DFT results

In experiments on MgO (Fm-3m), the band gap is 7.8 eV (direct). With HSE06 hybrid DFT, we obtain for tetragonal magnesium monoxide (P4_2/mnm) a calculated band gap of 5.1 eV.